[HSE06] monoclinic ZrO2, La_Zr-N_O pair, lowest formation energy configuration for each q (remark: the supercell may bias an open shell's anisotropy; its two charges lie on unlike sites or axes; not checked against measurements): Fermi level above EV at which the stable charge state changes between +1 and 0, for a hydrostatic volume change of -1.5% = 2.046 eV, Fermi level above EV at which the stable charge state changes between +1 and 0, for a hydrostatic volume change of +1.5% = 2.104 eV, (+1/0) charge transition level above the VBM at +2% biaxial strain in the (001) plane = 2.219 eV, Fermi level above EV at which the stable charge state changes between +1 and 0, at -1% strain under uniaxial stress along [100] = 1.999 eV, Fermi level above EV at which the stable charge state changes between +1 and 0, at +1% strain under uniaxial stress along [100] = 2.173 eV
[HSE06] HfZrO4 (Pc), Y on Hf's site next to interstitial H, an ordered alloy, in its lowest form at each charge (remark: the supercell may bias an open shell's anisotropy; not checked against measurements): Fermi level above EV at which the stable charge state changes between +1 and 0, for a hydrostatic volume change of -1.5% = 0.428 eV, Fermi level above EV at which the stable charge state changes between +1 and 0, for a hydrostatic volume change of +1.5% = 0.471 eV, (+1/0) charge transition level above the VBM at -2% biaxial strain in the (001) plane = 0.426 eV, (+1/0) charge transition level above the VBM at +2% biaxial strain in the (001) plane = 0.482 eV, Fermi level above EV at which the stable charge state changes between +1 and 0, at -1% strain under uniaxial stress along [100] = 0.462 eV, Fermi level above EV at which the stable charge state changes between +1 and 0, at +1% strain under uniaxial stress along [100] = 0.437 eV
[HSE06] baddeleyite-type HfO2, Ca_Hf-W_Hf pair, lowest formation energy configuration for each q (remark: the supercell may bias an open shell's anisotropy; not checked against measurements): Fermi level above EV at which the stable charge state changes between -1 and -2, for a hydrostatic volume change of -1.5% = 4.058 eV, Fermi level above EV at which the stable charge state changes between -1 and -2, for a hydrostatic volume change of +1.5% = 3.942 eV, (-1/-2) charge transition level above the VBM at -2% biaxial strain in the (001) plane = 4.189 eV, (-1/-2) charge transition level above the VBM at +2% biaxial strain in the (001) plane = 3.866 eV, Fermi level above EV at which the stable charge state changes between -1 and -2, at -1% strain under uniaxial stress along [100] = 4.042 eV, Fermi level above EV at which the stable charge state changes between -1 and -2, at +1% strain under uniaxial stress along [100] = 3.929 eV
[HSE06] hexagonal La2O3 (P-3m1, No. 164), Al_La-Ge_La pair, lowest formation energy configuration for each q (remark: depends on the cell's size; its two charges lie on unlike sites or axes; not checked against measurements): Fermi level above EV at which the stable charge state changes between -1 and -3, for a hydrostatic volume change of -1.5% = 4.574 eV, Fermi level above EV at which the stable charge state changes between -1 and -3, for a hydrostatic volume change of +1.5% = 4.373 eV, (-1/-3) charge transition level above the VBM at -2% biaxial strain in the (001) plane = 4.866 eV, (-1/-3) charge transition level above the VBM at +2% biaxial strain in the (001) plane = 3.965 eV, (-1/-3) charge transition level above the VBM at -1% strain under uniaxial stress along [100], most favorable defect orientation = 4.451 eV, (-1/-3) charge transition level above the VBM at +1% strain under uniaxial stress along [100], most favorable defect orientation = 4.393 eV
[HSE06] diamond cubic Si, Te_Si-Te_Si pair, lowest formation energy configuration for each q: Fermi level above EV at which the stable charge state changes between +1 and 0, for a hydrostatic volume change of -1.5% = 1.034 eV, Fermi level above EV at which the stable charge state changes between +1 and 0, for a hydrostatic volume change of +1.5% = 1.075 eV, charge transition level ε(+1/0) relative to the VBM at -2% biaxial strain in the (001) plane, most favorable defect orientation = 0.877 eV, (+1/0) charge transition level above the VBM at -1% strain under uniaxial stress along [110], most favorable defect orientation = 0.975 eV, (+1/0) charge transition level above the VBM at +1% strain under uniaxial stress along [110], most favorable defect orientation = 1.031 eV
[HSE06] wurtzite AlN (P63mc), Zn on Al's site next to Zr on Al's site, in its lowest form at each charge (remark: its two charges lie on unlike sites or axes; not checked against measurements): Fermi level above EV at which the stable charge state changes between 0 and -1, for a hydrostatic volume change of -1.5% = 5.052 eV, Fermi level above EV at which the stable charge state changes between 0 and -1, for a hydrostatic volume change of +1.5% = 5.001 eV, (0/-1) charge transition level above the VBM at -2% biaxial strain in the (001) plane = 5.370 eV, (0/-1) charge transition level above the VBM at +2% biaxial strain in the (001) plane = 4.700 eV, (0/-1) charge transition level above the VBM at -1% strain under uniaxial stress along [100], most favorable defect orientation = 5.082 eV, (0/-1) charge transition level above the VBM at +1% strain under uniaxial stress along [100], most favorable defect orientation = 4.959 eV
[HSE06] cassiterite (SnO2), point defect Ca_Sn, lowest formation energy configuration for each q (remark: the supercell may bias an open shell's anisotropy; not checked against measurements): Fermi level above EV at which the stable charge state changes between -1 and -2, for a hydrostatic volume change of -1.5% = 1.147 eV, Fermi level above EV at which the stable charge state changes between -1 and -2, for a hydrostatic volume change of +1.5% = 1.147 eV, (-1/-2) charge transition level above the VBM at -2% biaxial strain in the (001) plane = 1.140 eV, (-1/-2) charge transition level above the VBM at +2% biaxial strain in the (001) plane = 1.167 eV, Fermi level above EV at which the stable charge state changes between -1 and -2, at -1% strain under uniaxial stress along [100] = 1.150 eV, Fermi level above EV at which the stable charge state changes between -1 and -2, at +1% strain under uniaxial stress along [100] = 1.149 eV
[HSE06] β-Ga2O3 (C2/m, No. 12), Fe_Ga-H_i pair, lowest formation energy configuration for each q (remark: the pair may not be bound; the supercell may bias an open shell's anisotropy; not checked against measurements): Fermi level above EV at which the stable charge state changes between +2 and +1, for a hydrostatic volume change of -1.5% = 0.347 eV, Fermi level above EV at which the stable charge state changes between +2 and +1, for a hydrostatic volume change of +1.5% = 0.281 eV, (+2/+1) charge transition level above the VBM at -2% biaxial strain in the (001) plane = 0.425 eV, (+2/+1) charge transition level above the VBM at +2% biaxial strain in the (001) plane = 0.138 eV, Fermi level above EV at which the stable charge state changes between +2 and +1, at -1% strain under uniaxial stress along [100] = 0.299 eV, Fermi level above EV at which the stable charge state changes between +2 and +1, at +1% strain under uniaxial stress along [100] = 0.326 eV
[HSE06] HfSiO4 (I41/amd, No. 141), B_Si-N_O pair, lowest formation energy configuration for each q (remark: the pair may not be bound; the supercell may bias an open shell's anisotropy; not checked against measurements): Fermi level above EV at which the stable charge state changes between -1 and -2, for a hydrostatic volume change of -1.5% = 3.591 eV, Fermi level above EV at which the stable charge state changes between -1 and -2, for a hydrostatic volume change of +1.5% = 3.494 eV, (-1/-2) charge transition level above the VBM at -2% biaxial strain in the (001) plane = 3.553 eV, (-1/-2) charge transition level above the VBM at +2% biaxial strain in the (001) plane = 3.500 eV, (-1/-2) charge transition level above the VBM at -1% strain under uniaxial stress along [100], most favorable defect orientation = 3.569 eV, (-1/-2) charge transition level above the VBM at +1% strain under uniaxial stress along [100], most favorable defect orientation = 3.555 eV
[HSE06] alpha-Al2O3 (R-3c, No. 167), C_Al-Y_Al pair, lowest formation energy configuration for each q (remark: the supercell may bias an open shell's anisotropy; not checked against measurements): Fermi level above EV at which the stable charge state changes between +1 and 0, for a hydrostatic volume change of -1.5% = 4.638 eV, Fermi level above EV at which the stable charge state changes between +1 and 0, for a hydrostatic volume change of +1.5% = 4.721 eV, (+1/0) charge transition level above the VBM at -2% biaxial strain in the (001) plane = 4.420 eV, (+1/0) charge transition level above the VBM at -1% strain under uniaxial stress along [100], most favorable defect orientation = 4.628 eV, (+1/0) charge transition level above the VBM at +1% strain under uniaxial stress along [100], most favorable defect orientation = 4.683 eV